Simulation summary

When a substitutional In impurity at the Ge site in Ge$_3$Si$_3$N$_8$ [P$\bar{6}$] (1-in-6 replacement) is calculated with PBEsol (remark: doubtful: the moment doesn't fit the electron count, so bands are partly filled on this k-mesh), the calculated largest energy gap near the Fermi level is 2.672 eV and the calculated ε(lowest unoccupied) − ε(highest occupied) is 0.000 eV. We ran PBE on MoCrCN [P3m1] (remark: doubtful) and found that its N(E) within ~0.4 eV of E$_F$ is 0.484 states/eV per atom. When the (11$\bar{2}$0) surface of CsBiF$_6$ (cesium hexafluorobismuthate) [R$\bar{3}$] (film 4.0 angstroms in thickness) is calculated with PBEsol, the IP is 9.39 eV. When a neutral Ti vacancy in Ti3Co3Ge2Si [P3] (27-atom cell) is calculated with PBEsol, the mean outward displacement of first-shell atoms from the defect site is -0.026 Å and the largest atomic shift in the host crystal is 0.513 Å. We ran MACE-MPA-0 (machine-learned potential) on SnHfSiGeO$_8$ [Cm] (remark: doubtful: the cell and its end members may not have kept one structure) and found that its alloy formation enthalpy from the Cm parent compounds HfSnGe$_2$O$_8$ and HfSnSi$_2$O$_8$ is 6.096 meV per atom. We ran MACE-MPA-0 (machine-learned potential) on a neutral In vacancy defect in zinc blende indium(III) arsenide (supercell size: 32 atoms, chemical potential limit: In-rich) and found that its defect formation enthalpy ΔH$_f$ is 1.84 eV. When an isolated sheet of GaTlSeTe [P$\bar{3}$m1] (3L) is calculated with r2SCAN+rVV10, the N(E) within ~0.2 eV of E$_F$ is 0.090 states/eV per atom. We ran PET-MAD-S 1.6+D3(BJ) (machine-learned potential) on GaAlP$_2$ [P$\bar{4}$m2] and found that its alloy formation enthalpy from the F$\bar{4}$3m parent compounds GaP and AlP is 1.485 meV per atom. When the (11-20) surface of FePdSi4 [R-3m] (5.6 Å film) is calculated with r2SCAN+rVV10, the N(E) within ~0.2 eV of E$_F$ is 0.379 states/eV per atom. We ran PBEsol on the (0001) corundum-type indium(III) oxide surface [R$\bar{3}$c] (film 9.6 angstroms in thickness) (remark: doubtful: it includes the strain energy of another functional's geometry) and found that its surface energy is 1.25 J/m2. We ran r2SCAN on the (001) Pd$_4$Se surface [P$\bar{4}$2$_1$c] (film 8.5 angstroms in thickness) and found that its electron work function is 4.76 eV. When a neutral In vacancy defect (site 2 of 2) in Al$_3$In$_2$As$_5$ [Cm] (periodic cell with 30 atoms) is calculated with PBEsol, the mean outward displacement of first-shell atoms from the defect site is -0.395 Å and the largest atomic shift in the host crystal is 0.459 Å.